Formula & Case & Method & Remark & Result \\
\hline
a-InGaZnO$_{4}$ cooled at a rate of 270 × 10¹² K/s & nearest metal to an H on metal at an O vacancy holding two H (charge 0) & HSE06 ΔSCF on r²SCAN geometries & not checked against measurements; a learned potential made the glass; some sites include a lasting rearrangement of the glass & Ga 2p BE shift vs. the defect-free film's Ga mean (average of 8 Ga sites) 0.10 eV; Ga 2p BE shift vs. the defect-free film's Ga mean (lowest of 8 Ga sites) -0.13 eV; maximum ΔE$_{B}$(Ga 2p) over 8 Ga-occupied sites, referenced to the mean for Ga in the defect-free film 0.39 eV; Ga 2p binding energy shift scatter (1σ, 8 sites where the selected atom is Ga) 0.16 eV; Zn 2p BE shift vs. the defect-free film's Zn mean (average of 5 Zn sites) 0.13 eV; Zn 2p BE shift vs. the defect-free film's Zn mean (lowest of 5 Zn sites) 0.04 eV \\
amorphous Ga2O3 & Ga atom (neighbours O at 1.83, 1.83, 1.87 and 1.88 Å; nearest metal Ga at 2.91 Å; 2.17 Å from the defect) at an O vacancy (charge +2; the missing O was bonded to 4 Ga; nearest metals Ga at 2.1 Å, Ga at 2.2 Å, Ga at 2.3 Å, Ga at 2.4 Å and Ga at 3.3 Å) & LAK ΔSCF on r²SCAN geometries & not checked against measurements; a learned potential made the glass; without the cell's charged background, about 0.2 eV higher per unit of positive charge & Ga 2p XPS binding energy shift vs. the mean over Ga atoms in the defect-free film 0.43 eV \\
amorphous In-Ga-Zn oxide (In:Ga:Zn = 1:3:2) & Ga atom (with a share of the trapped electrons; neighbours O at 1.83, 1.97 and 2.02 Å; nearest metal In at 2.64 Å; 2.2 Å from the defect) at an O vacancy holding one H (charge -1; as H on metal; the missing O was bonded to 1 In and 3 Ga; nearest metals Ga at 1.8 Å, Ga at 2.2 Å, In at 2.2 Å, Ga at 2.4 Å and Ga at 3.0 Å) & LAK ΔSCF on r²SCAN geometries & not checked against measurements; a learned potential made the glass; metals trap two of the electrons, and in HSE06 such forms are almost never as stable as charge +1; includes a lasting rearrangement of the glass; without the cell's charged background, about 0.2 eV higher per unit of positive charge & Ga 2p XPS binding energy shift vs. the mean over Ga atoms in the defect-free film -0.42 eV \\
a-In-Ga-O (cation ratio In:Ga = 1:5) & Ga atom (neighbours O at 1.88, 1.88, 1.93 and 1.97 Å; H at 1.69 Å; nearest metal Ga at 2.79 Å; 1.69 Å from the defect) at interstitial H (charge -1; as H on metal; nearest metals Ga at 1.7 Å, Ga at 1.8 Å, Ga at 2.3 Å, Ga at 2.8 Å and In at 3.3 Å) & HSE06 ΔSCF on r²SCAN geometries & not checked against measurements; a learned potential made the glass; usually not the lowest form at this charge; without the cell's charged background, about 0.2 eV higher per unit of positive charge & Ga 2p XPS binding energy shift vs. the mean over Ga atoms in the defect-free film -0.43 eV \\